Relaxed structures from a DFT study of Ti on Hf's site near the interface of monoclinic HfO2(001) on amorphous SiO2

They can include metastable forms and reference structures, such as a clean host or a free molecule. Learned potentials proposed many of the starting structures, and made any amorphous part.

A periodic cell (Hf49O178Si39Ti, charge -2), relaxed in r2SCAN:
267
Lattice="11.4649 0 0 0.1224 11.5557 0 0 0 26.6217" pbc="T T T"
O 1.033 6.612 0.013
O 3.382 11.268 0.017
O 10.431 1.779 0.097
O 7.755 8.737 0.054
O 2.939 8.424 0.235
O 6.158 4.156 0.293
O 2.732 2.264 0.503
O 9.561 5.278 0.467
O 7.379 0.24 0.663
O 0.58 9.393 0.737
Hf 5.596 11.383 0.745
O 5.314 6.911 0.992
Hf 10.184 8.99 0.966
Hf 0.737 2.22 1.219
Hf 7.746 4.475 1.267
Hf 9.071 0.744 1.415
Hf 4.712 3.205 1.393
Hf 0.107 5.563 1.504
Ti 3.569 6.781 1.518
Hf 2.304 10.01 1.48
O 3.522 4.861 1.659
Hf 6.812 7.945 1.677
O 1.189 0.334 1.786
O 8.291 2.667 1.823
O 5.86 9.697 1.885
O 10.56 7.274 1.973
O 5.496 1.476 2.355
O 10.114 10.694 2.437
O 0.911 3.78 2.513
O 7.739 6.153 2.478
O 10.794 1.758 2.743
O 1.539 6.347 2.71
O 3.288 8.484 2.652
O 8.597 8.656 2.747
O 3.928 11.043 2.705
O 6.279 4.031 2.835
O 3.569 2.891 3.221
O 10.29 5.081 3.202
O 8.126 0.553 3.311
O 1.297 9.774 3.356
Hf 2.688 4.746 3.594
O 5.926 7.623 3.591
Hf 0.358 11.552 3.641
Hf 7.153 2.303 3.693
Hf 9.494 6.956 3.696
Hf 4.842 9.397 3.741
Hf 3.978 1.085 3.989
Hf 10.889 3.368 4.129
Hf 1.839 7.899 4.124
Hf 8.686 10.283 4.088
Hf 6.305 5.713 4.189
O 1.951 0.831 4.401
O 8.875 3.032 4.518
O 11.23 7.57 4.545
O 6.667 10.077 4.463
O 4.394 5.235 4.634
O 5.866 1.319 5.038
O 1.31 3.667 5.105
O 8.222 5.929 5.133
O 10.562 10.546 5.066
O 3.713 8.24 5.211
O 11.161 1.469 5.343
O 4.364 10.746 5.345
O 6.639 3.76 5.409
O 2.084 6.101 5.397
O 8.954 8.392 5.393
O 3.609 2.066 5.919
O 1.396 8.942 5.949
O 8.297 11.308 5.95
O 10.506 4.414 5.953
O 5.979 6.59 6.109
Hf 1.611 1.765 6.255
Hf 8.504 4.061 6.334
Hf 10.881 8.621 6.311
Hf 6.294 10.983 6.277
Hf 3.951 6.353 6.381
Hf 9.927 0.418 6.694
Hf 5.324 2.767 6.705
Hf 0.797 5.059 6.748
Hf 3.127 9.654 6.733
Hf 7.723 7.355 6.783
O 2.14 11.452 7.034
O 8.999 2.244 7.148
O 6.727 9.133 7.11
O 4.413 4.549 7.219
O 11.326 6.853 7.229
O 6.231 1.072 7.664
O 1.678 3.37 7.722
O 10.902 10.283 7.653
O 8.596 5.665 7.79
O 4.025 7.963 7.809
O 4.8 10.537 7.935
O 0.118 1.308 7.958
O 7.045 3.64 8.015
O 2.458 5.93 8.044
O 9.374 8.202 8.048
O 8.851 0.09 8.536
O 2.031 9.311 8.525
O 4.289 2.432 8.56
O 11.163 4.706 8.622
O 6.691 7.046 8.721
Hf 7.934 1.882 8.894
Hf 5.689 8.816 8.933
Hf 1.106 11.122 8.856
Hf 3.337 4.215 8.978
Hf 10.257 6.517 9.048
Hf 4.73 0.604 9.275
Hf 9.407 9.841 9.342
Hf 0.181 2.901 9.36
Hf 7.122 5.21 9.428
Hf 2.521 7.563 9.442
O 2.73 0.251 9.674
O 7.419 9.544 9.735
O 9.658 2.445 9.89
O 5.117 4.89 9.897
O 0.55 7.115 9.921
O 11.281 10.124 10.213
O 6.613 0.838 10.261
O 2.033 3.17 10.317
O 8.974 5.396 10.43
O 4.447 7.732 10.423
O 0.478 0.99 10.549
O 7.352 3.297 10.548
O 5.158 10.23 10.52
O 2.841 5.6 10.65
O 9.71 7.918 10.746
O 4.34 1.62 11.085
O 2.129 8.851 11.12
O 8.99 10.959 11.151
O 11.27 3.89 11.269
Hf 2.336 1.202 11.514
Hf 9.234 3.638 11.589
Hf 4.731 5.927 11.636
O 6.73 6.122 11.562
Hf 7.084 10.454 11.598
Hf 0.138 8.261 11.701
Hf 6.153 2.197 11.791
Hf 10.773 11.534 11.825
Hf 3.87 9.466 11.9
Hf 1.574 4.588 12.029
Hf 8.447 7.028 12.354
O 7.561 8.759 12.385
O 3.054 11.15 12.378
O 5.024 3.841 12.523
O 1.482 6.892 12.583
O 11.037 9.843 12.728
O 9.662 1.648 12.817
O 2.546 2.88 12.843
O 7.223 0.667 12.892
O 4.019 7.742 13.044
O 7.627 3.075 13.06
O 9.385 4.927 13.117
O 5.486 10.485 13.102
O 0.714 0.668 13.152
O 10.514 7.072 13.183
O 3.31 5.404 13.292
Si 4 3.068 13.541
O 4.785 1.57 13.62
Si 8.267 1.706 13.648
Si 2.731 6.894 13.603
O 0.515 4.787 13.68
Si 10.622 5.587 13.945
Si 5.045 0.026 14.243
O 1.618 9.831 14.284
O 8.119 6.931 14.361
Si 0.851 11.299 14.462
O 3.832 3.445 15.064
O 2.303 7.405 15.092
O 3.954 11 15.108
O 10.81 11.049 15.073
O 8.209 1.682 15.28
O 6.145 0.242 15.403
Si 1.611 8.802 15.547
O 10.442 5.401 15.558
O 8.957 9.15 15.561
O 1.549 0.427 15.713
Si 8.251 7.681 15.754
O 11.521 8.649 15.949
Si 10.359 9.796 16.006
Si 6.89 1.397 16.228
Si 2.915 11.125 16.318
O 5.996 2.758 16.415
O 6.781 7.849 16.393
Si 4.589 3.586 16.465
O 4.722 5.183 16.676
O 2.428 9.61 16.712
O 9.059 6.937 16.986
Si 10.28 5.885 17.085
O 10.256 10.343 17.511
O 3.436 0.337 17.579
O 3.561 2.998 17.556
O 0.177 6.603 17.592
O 4.585 7.723 17.635
O 7.197 0.805 17.706
Si 6.105 8.316 17.763
Si 4.209 6.156 17.871
O 6.356 9.902 17.855
O 2.639 6.014 18.145
O 10.034 4.727 18.242
Si 3.114 1.705 18.398
O 1.538 1.727 18.726
Si 7.045 11.092 18.709
Si 1.224 6.406 18.798
O 5.042 5.609 19.141
Si 10.087 10.611 19.079
O 6.674 7.68 19.157
O 8.486 10.719 19.372
O 10.765 0.404 19.457
O 1.364 7.761 19.646
O 4.023 1.74 19.718
Si 10.723 4.419 19.713
O 0.665 5.226 19.754
Si 0.41 1.497 19.873
O 10.767 9.409 19.932
O 5.949 11.363 19.864
O 11.045 2.868 19.997
Si 6.158 6.395 19.996
O 7.398 5.42 20.284
Si 0.748 8.955 20.524
O 1.828 10.174 20.467
Si 4.854 0.778 20.71
O 9.797 4.884 20.96
O 1.204 1.04 21.231
O 5.406 6.777 21.388
O 5.905 1.661 21.547
O 3.699 0.004 21.575
Si 8.312 5.024 21.563
Si 2.211 11.268 21.621
O 5.244 4.148 21.852
O 0.576 8.513 22.07
O 7.755 3.599 22.169
Si 6.252 2.994 22.378
Si 4.976 5.632 22.455
O 8.198 6.233 22.649
O 3.445 5.646 22.899
O 1.741 10.631 23.047
Si 0.831 9.312 23.47
O 5.896 5.804 23.77
O 5.971 2.567 23.913
Si 7.273 6.62 23.96
O 10.875 9.735 24.078
O 6.913 8.166 24.203
O 10.088 0.603 24.316
O 1.577 4.598 24.255
O 11.097 2.926 24.379
Si 3.073 5.143 24.408
O 1.581 8.364 24.519
O 8.288 10.267 24.454
O 3.464 1.496 24.578
O 10.598 5.464 24.704
Si 9.79 10.668 24.829
Si 4.726 2.496 24.934
O 4.049 3.978 24.974
Si 0.206 4.304 25.019
Si 11.018 1.554 25.2
O 8.051 6.029 25.243
O 3.192 6.438 25.335
Si 7.172 9.39 25.283
O 1.072 1.048 25.626
Si 9.595 6.221 25.738
O 5.896 10.281 25.677
Si 2.074 7.541 25.826
Si 2.701 1.07 25.965
O 10.012 7.732 25.968
O 5.155 1.858 26.37
O 9.879 10.736 26.441
O 0.455 4.003 26.606

A periodic cell (Hf49O178Si39Ti, charge -2), relaxed in r2SCAN:
267
Lattice="11.4649 0 0 0.1224 11.5557 0 0 0 26.6217" pbc="T T T"
O 0.514 4.05 0.046
O 10.484 1.827 0.098
O 0.981 6.684 0.091
O 7.922 8.875 0.129
O 3.433 11.293 0.067
O 2.886 8.531 0.159
O 6.178 4.186 0.292
O 2.766 2.285 0.502
O 9.638 5.308 0.519
O 0.607 9.281 0.499
O 7.447 0.254 0.636
O 5.507 7.026 0.695
Hf 5.663 11.434 0.727
Ti 3.742 6.835 0.939
Hf 10.008 9.018 0.974
Hf 0.777 2.231 1.228
Hf 7.773 4.505 1.253
Hf 9.12 0.793 1.415
Hf 4.723 3.262 1.395
Hf 0.141 5.587 1.575
Hf 2.41 10.062 1.555
Hf 6.836 8.009 1.705
O 1.183 0.305 1.76
O 8.313 2.694 1.808
O 3.651 4.973 1.761
O 5.851 9.738 1.889
O 10.602 7.353 1.985
O 5.481 1.467 2.364
O 10.129 10.694 2.394
O 0.923 3.769 2.537
O 7.748 6.18 2.467
O 3.3 8.383 2.604
O 10.81 1.752 2.74
O 8.611 8.681 2.726
O 3.868 10.997 2.75
O 6.297 4.037 2.82
O 1.594 6.291 2.843
O 3.551 2.884 3.214
O 10.311 5.114 3.227
O 8.148 0.57 3.294
O 1.248 9.747 3.269
O 5.876 7.587 3.491
Hf 0.226 0.009 3.649
Hf 7.151 2.312 3.692
Hf 2.644 4.681 3.653
Hf 9.505 6.977 3.716
Hf 4.822 9.367 3.75
Hf 3.981 1.081 4.016
Hf 1.803 7.934 4.133
Hf 8.676 10.309 4.109
Hf 10.876 3.369 4.156
Hf 6.325 5.705 4.184
O 1.945 0.81 4.392
O 8.866 3.046 4.507
O 4.338 5.391 4.498
O 11.227 7.592 4.549
O 6.661 10.044 4.454
O 5.876 1.328 5.033
O 10.563 10.566 5.048
O 1.324 3.662 5.093
O 8.237 5.93 5.122
O 3.687 8.246 5.189
O 11.164 1.485 5.339
O 4.373 10.753 5.338
O 6.613 3.789 5.38
O 2.075 6.103 5.413
O 8.948 8.407 5.369
O 3.607 2.06 5.897
O 1.378 8.974 5.925
O 8.291 11.301 5.94
O 10.509 4.387 5.966
O 5.969 6.595 6.06
Hf 1.605 1.761 6.279
Hf 10.859 8.632 6.335
Hf 6.284 10.969 6.292
Hf 8.489 4.063 6.355
Hf 3.937 6.368 6.385
Hf 9.919 0.434 6.716
Hf 5.333 2.762 6.718
Hf 3.119 9.665 6.743
Hf 0.79 5.075 6.78
Hf 7.712 7.355 6.792
O 2.146 11.463 7.032
O 8.971 2.238 7.124
O 4.369 4.536 7.14
O 6.724 9.134 7.099
O 11.318 6.861 7.218
O 10.899 10.285 7.647
O 6.22 1.053 7.658
O 1.666 3.366 7.709
O 8.592 5.662 7.781
O 4.017 7.965 7.784
O 4.79 10.528 7.93
O 0.111 1.307 7.951
O 7.008 3.637 7.98
O 2.453 5.931 8.037
O 9.361 8.207 8.031
O 8.861 0.104 8.541
O 4.285 2.435 8.541
O 2.024 9.317 8.509
O 11.177 4.726 8.631
O 6.685 7.051 8.683
Hf 7.914 1.893 8.913
Hf 5.686 8.81 8.94
Hf 1.101 11.128 8.871
Hf 3.338 4.221 8.977
Hf 10.244 6.525 9.069
Hf 4.726 0.604 9.285
Hf 0.18 2.91 9.379
Hf 7.144 5.21 9.449
Hf 2.513 7.564 9.448
Hf 9.4 9.841 9.352
O 2.724 0.251 9.671
O 7.413 9.547 9.722
O 9.65 2.492 9.845
O 5.102 4.929 9.844
O 0.54 7.145 9.905
O 11.281 10.133 10.209
O 6.61 0.82 10.251
O 2.059 3.167 10.31
O 4.442 7.748 10.403
O 0.475 0.997 10.549
O 7.295 3.329 10.522
O 9.018 5.41 10.453
O 5.156 10.234 10.518
O 2.821 5.623 10.63
O 9.708 7.945 10.739
O 4.343 1.608 11.081
O 2.126 8.857 11.11
O 8.99 10.95 11.149
O 11.277 3.845 11.282
Hf 2.339 1.212 11.523
O 6.737 6.108 11.523
Hf 9.216 3.609 11.584
Hf 4.727 5.912 11.609
Hf 7.08 10.449 11.604
Hf 0.134 8.263 11.703
Hf 6.173 2.178 11.795
Hf 10.771 11.54 11.829
Hf 3.869 9.468 11.898
Hf 1.576 4.582 12.025
Hf 8.445 7.005 12.345
O 7.543 8.738 12.362
O 3.048 11.149 12.373
O 5.044 3.849 12.492
O 1.473 6.899 12.575
O 11.036 9.847 12.727
O 9.665 1.639 12.823
O 7.239 0.637 12.91
O 2.567 2.876 12.857
O 4.015 7.741 13.031
O 7.612 3.063 13.093
O 9.379 4.915 13.114
O 5.479 10.485 13.104
O 0.71 0.662 13.16
O 10.5 7.069 13.179
O 3.307 5.403 13.265
Si 4.031 3.089 13.529
O 4.8 1.581 13.63
Si 2.73 6.889 13.584
Si 8.269 1.692 13.656
O 0.519 4.79 13.677
Si 10.617 5.576 13.932
Si 5.047 0.03 14.244
O 1.613 9.816 14.277
O 8.077 6.923 14.355
Si 0.838 11.28 14.46
O 3.923 3.533 15.041
O 2.3 7.385 15.079
O 3.946 11.011 15.101
O 10.799 11.027 15.075
O 8.219 1.659 15.291
O 6.142 0.225 15.414
O 10.438 5.398 15.547
Si 1.604 8.777 15.532
O 8.944 9.127 15.557
O 1.531 0.4 15.72
Si 8.22 7.665 15.751
O 11.513 8.625 15.935
Si 10.348 9.768 15.998
Si 6.903 1.371 16.237
Si 2.902 11.098 16.309
O 6.765 7.854 16.422
O 6.006 2.725 16.453
Si 4.614 3.571 16.478
O 2.428 9.578 16.697
O 4.787 5.143 16.808
O 9.026 6.91 16.979
Si 10.257 5.872 17.072
O 3.517 2.949 17.484
O 10.244 10.302 17.51
O 3.405 0.292 17.59
O 0.138 6.603 17.602
O 7.222 0.774 17.711
O 4.562 7.705 17.653
Si 6.073 8.314 17.787
Si 4.189 6.145 17.934
O 6.307 9.903 17.883
O 2.606 5.983 18.112
O 10.014 4.702 18.221
Si 3.072 1.681 18.36
O 1.497 1.716 18.694
Si 7.036 11.08 18.721
Si 1.202 6.384 18.786
Si 10.072 10.577 19.074
O 6.621 7.705 19.205
O 4.934 5.679 19.29
O 10.737 0.379 19.448
O 8.472 10.671 19.38
O 1.372 7.732 19.644
O 3.979 1.746 19.681
Si 10.699 4.399 19.692
O 0.645 5.201 19.741
Si 0.379 1.48 19.849
O 10.77 9.386 19.933
O 5.958 11.401 19.883
O 11.01 2.848 19.986
Si 6.103 6.449 20.087
O 7.351 5.472 20.337
Si 0.757 8.932 20.51
O 1.833 10.156 20.454
Si 4.826 0.815 20.684
O 9.77 4.878 20.932
O 1.182 1.026 21.204
O 5.838 1.761 21.498
O 5.431 6.842 21.517
O 3.685 0.025 21.558
Si 8.306 5.047 21.572
Si 2.203 11.266 21.596
O 5.181 4.223 22.015
O 0.594 8.49 22.061
O 7.724 3.633 22.17
Si 6.222 3.036 22.395
Si 5.003 5.725 22.619
O 8.279 6.238 22.691
O 1.729 10.631 23.027
O 3.532 5.881 23.197
Si 0.777 9.34 23.433
O 6.044 2.478 23.908
O 6.007 5.832 23.877
O 10.792 9.809 23.943
Si 7.387 6.629 24.017
O 10.124 0.692 24.316
O 7.084 8.185 24.281
O 11.218 2.98 24.407
O 1.698 4.659 24.362
O 8.286 10.403 24.494
O 3.529 1.43 24.592
Si 3.19 5.185 24.645
O 1.392 8.427 24.605
O 10.687 5.491 24.74
Si 9.814 10.755 24.803
Si 4.798 2.434 24.925
O 4.141 3.897 24.943
Si 0.315 4.354 25.07
Si 11.083 1.605 25.203
O 8.143 6.021 25.308
Si 7.259 9.441 25.322
O 1.118 1.046 25.636
O 5.934 10.245 25.72
O 3.374 6.184 25.833
Si 9.688 6.228 25.776
Si 2.744 1.075 25.978
O 10.069 7.762 25.961
Si 1.403 8.149 26.207
O 5.216 1.846 26.386
O 9.988 10.764 26.414

A periodic cell (Hf49O178Si39Ti, charge -1, net moment 1 μB), relaxed in r2SCAN:
267
Lattice="11.4649 0 0 0.1224 11.5557 0 0 0 26.6217" pbc="T T T"
O 0.495 4.034 0.021
O 3.418 11.293 0.033
O 10.453 1.807 0.087
O 0.988 6.686 0.07
O 2.993 8.504 0.126
O 7.874 8.86 0.086
O 6.179 4.127 0.295
O 2.76 2.289 0.529
O 9.62 5.288 0.512
O 7.412 0.264 0.637
O 5.624 6.912 0.664
O 0.639 9.384 0.68
Hf 5.639 11.401 0.7
Hf 10.228 9.002 0.953
Ti 3.882 6.898 1.077
Hf 0.754 2.208 1.217
Hf 7.768 4.481 1.255
Hf 9.103 0.752 1.403
Hf 4.714 3.238 1.409
Hf 2.335 10.013 1.48
Hf 0.15 5.578 1.557
Hf 6.915 8.004 1.665
O 1.205 0.321 1.791
O 8.311 2.674 1.821
O 3.669 4.963 1.771
O 5.846 9.691 1.848
O 10.625 7.306 2.016
O 5.478 1.466 2.367
O 10.13 10.687 2.428
O 0.924 3.757 2.521
O 7.768 6.155 2.487
O 3.285 8.335 2.584
O 10.801 1.743 2.738
O 3.893 10.98 2.737
O 6.298 4.027 2.83
O 8.627 8.646 2.756
O 1.592 6.264 2.856
O 3.542 2.862 3.225
O 10.31 5.082 3.219
O 8.124 0.539 3.29
O 1.301 9.753 3.335
O 5.842 7.551 3.431
Hf 2.641 4.652 3.646
Hf 0.352 11.549 3.646
Hf 7.146 2.284 3.679
Hf 9.503 6.946 3.711
Hf 4.819 9.352 3.708
Hf 3.977 1.046 3.997
Hf 10.87 3.35 4.138
Hf 1.781 7.921 4.125
Hf 8.681 10.283 4.092
Hf 6.317 5.701 4.161
O 1.947 0.804 4.405
O 6.655 10.005 4.447
O 8.859 3.023 4.515
O 4.33 5.378 4.502
O 11.225 7.565 4.572
O 5.868 1.301 5.033
O 1.312 3.643 5.092
O 8.218 5.919 5.129
O 10.556 10.539 5.06
O 3.661 8.245 5.165
O 11.156 1.459 5.339
O 4.367 10.723 5.334
O 6.602 3.771 5.391
O 2.074 6.083 5.427
O 8.95 8.378 5.396
O 3.604 2.045 5.906
O 1.372 8.948 5.948
O 8.282 11.293 5.93
O 10.501 4.384 5.959
O 5.963 6.614 6.044
Hf 1.603 1.742 6.267
Hf 8.484 4.049 6.335
Hf 10.858 8.615 6.341
Hf 6.28 10.955 6.271
Hf 3.935 6.356 6.373
Hf 9.911 0.409 6.698
Hf 5.32 2.743 6.705
Hf 3.114 9.65 6.73
Hf 0.782 5.056 6.767
Hf 7.709 7.342 6.786
O 2.136 11.442 7.035
O 8.979 2.231 7.136
O 6.724 9.124 7.11
O 4.383 4.536 7.154
O 11.315 6.845 7.238
O 6.218 1.046 7.656
O 1.663 3.355 7.711
O 10.886 10.276 7.653
O 8.581 5.65 7.779
O 4.011 7.957 7.776
O 4.786 10.521 7.928
O 0.105 1.293 7.952
O 7.026 3.625 8
O 9.359 8.189 8.05
O 2.451 5.918 8.05
O 8.831 0.077 8.525
O 4.285 2.428 8.547
O 2.019 9.302 8.519
O 11.157 4.7 8.626
O 6.664 7.028 8.692
Hf 7.919 1.869 8.896
Hf 5.673 8.807 8.934
Hf 1.094 11.112 8.867
Hf 3.328 4.207 8.97
Hf 10.241 6.507 9.064
Hf 4.715 0.594 9.274
Hf 0.168 2.889 9.363
Hf 7.109 5.2 9.427
Hf 2.502 7.555 9.446
Hf 9.388 9.832 9.352
O 2.715 0.249 9.667
O 7.401 9.526 9.736
O 9.643 2.434 9.877
O 5.101 4.887 9.871
O 0.535 7.104 9.923
O 11.266 10.12 10.209
O 6.598 0.831 10.254
O 2.027 3.168 10.305
O 8.966 5.379 10.414
O 4.432 7.729 10.402
O 0.467 0.985 10.546
O 7.337 3.289 10.538
O 5.142 10.227 10.513
O 2.832 5.594 10.645
O 9.694 7.909 10.746
O 4.326 1.613 11.076
O 2.114 8.842 11.116
O 8.974 10.952 11.145
O 11.259 3.87 11.266
Hf 2.323 1.203 11.519
O 6.719 6.117 11.537
Hf 9.221 3.627 11.588
Hf 4.715 5.919 11.629
Hf 7.066 10.451 11.601
Hf 0.12 8.251 11.709
Hf 6.138 2.19 11.789
Hf 10.759 11.53 11.828
Hf 3.856 9.463 11.897
Hf 1.56 4.585 12.03
Hf 8.423 7.025 12.372
O 7.54 8.757 12.387
O 3.036 11.144 12.365
O 5.013 3.845 12.5
O 1.467 6.879 12.577
O 11.017 9.836 12.72
O 9.646 1.647 12.805
O 2.54 2.882 12.845
O 7.211 0.663 12.884
O 4.009 7.725 13.021
O 0.702 0.664 13.147
O 7.613 3.07 13.051
O 9.364 4.929 13.104
O 5.465 10.492 13.095
O 10.493 7.07 13.188
O 3.296 5.396 13.283
Si 3.996 3.086 13.541
O 4.777 1.582 13.617
Si 8.253 1.702 13.645
Si 2.72 6.887 13.595
O 0.492 4.78 13.672
Si 10.6 5.581 13.945
Si 5.032 0.034 14.243
O 1.606 9.828 14.274
O 8.082 6.928 14.367
Si 0.838 11.296 14.461
O 3.862 3.494 15.057
O 2.294 7.403 15.079
O 3.935 11.017 15.101
O 10.792 11.042 15.054
O 8.201 1.679 15.274
O 6.139 0.237 15.395
Si 1.6 8.798 15.539
O 10.413 5.388 15.552
O 8.946 9.138 15.554
O 1.529 0.42 15.716
Si 8.225 7.678 15.764
O 11.511 8.647 15.942
Si 10.346 9.791 15.995
Si 6.887 1.388 16.228
Si 2.899 11.121 16.317
O 5.989 2.741 16.425
O 6.764 7.87 16.413
Si 4.592 3.582 16.479
O 2.423 9.601 16.701
O 4.76 5.165 16.75
O 9.031 6.92 16.985
Si 10.253 5.87 17.081
O 3.529 2.98 17.527
O 10.242 10.352 17.494
O 3.414 0.324 17.585
O 0.149 6.591 17.582
O 4.56 7.719 17.639
O 7.204 0.794 17.7
Si 6.07 8.332 17.777
Si 4.192 6.155 17.905
O 6.299 9.921 17.872
O 2.614 5.992 18.115
O 10.012 4.707 18.234
Si 3.084 1.699 18.388
O 1.51 1.718 18.723
Si 7.031 11.096 18.713
Si 1.204 6.388 18.779
Si 10.069 10.601 19.065
O 4.973 5.664 19.232
O 6.632 7.715 19.184
O 8.469 10.692 19.363
O 10.739 0.392 19.462
O 1.362 7.743 19.626
O 3.996 1.752 19.706
Si 10.704 4.405 19.705
O 0.647 5.212 19.741
Si 0.387 1.484 19.873
O 10.758 9.391 19.899
O 5.965 11.41 19.884
O 11.024 2.857 20.006
Si 6.121 6.447 20.048
O 7.365 5.474 20.321
O 1.82 10.159 20.448
Si 0.738 8.94 20.49
Si 4.832 0.804 20.705
O 9.776 4.883 20.946
O 1.183 1.017 21.23
O 5.414 6.839 21.466
O 3.687 0.003 21.558
O 5.836 1.722 21.562
Si 8.304 5.044 21.568
Si 2.205 11.251 21.6
O 5.189 4.214 21.946
O 0.553 8.499 22.038
O 7.721 3.625 22.16
Si 6.217 3.04 22.392
Si 4.996 5.709 22.549
O 8.243 6.228 22.69
O 1.761 10.593 23.031
O 3.495 5.804 23.088
Si 0.839 9.282 23.432
O 5.948 5.838 23.845
O 5.992 2.596 23.935
Si 7.343 6.623 24.008
O 10.914 9.72 24.097
O 10.169 0.617 24.295
O 1.635 4.651 24.323
O 7.028 8.178 24.25
O 11.171 2.949 24.389
Si 3.124 5.177 24.542
O 1.581 8.274 24.453
O 8.341 10.329 24.452
O 3.482 1.539 24.592
O 10.642 5.475 24.73
Si 9.853 10.694 24.824
Si 4.762 2.513 24.959
O 4.096 4.002 25.071
Si 0.252 4.324 25.052
Si 11.065 1.575 25.198
O 8.1 6.009 25.297
Si 7.256 9.432 25.288
O 3.187 6.402 25.603
O 1.109 1.072 25.666
O 5.944 10.285 25.66
Si 9.645 6.217 25.773
Si 2.001 7.595 25.847
Si 2.742 1.1 25.984
O 10.037 7.736 25.983
O 5.173 1.847 26.385
O 9.952 10.769 26.438
